First-principles data

monoclinic WTiSn2S8 [C2/m] was studied in GGA-PBEsol, where its atomic volume equals 21.7 Å^3/atom.
Within HSE, monoclinic Li2Ga2SSe3 [C2] is found to have an atomic volume of 22.5 Å^3/atom.
Within PET-OMat-S (machine-learned potential), Lu2ZrRh [P4/mmm] is found to have an atomic volume of 22.5 Å^3/atom.
tetragonal Li2GeMoN4 [I-4] (under biaxial strain of -1% in the (001) plane) was studied in GGA-PBEsol, where its atomic volume equals 11.6 Å^3/atom.
Within r²SCAN, tetragonal B2NAs [P-4m2] (under an applied pressure of 2.5 GPa) is found to have an atomic volume of 9.5 Å^3/atom.
Within HSE, B2 AlCo (remark: doubtful) is found to have an atomic volume of 11.1 Å^3/atom.
Ca3Al2As4 [C2/c] was studied in HSE, where its atomic volume equals 24.3 Å^3/atom.
orthorhombic BeZnI4 [I222] was studied in SevenNet-l3i5+D3(BJ) (machine-learned potential), where its atomic volume equals 33.9 Å^3/atom.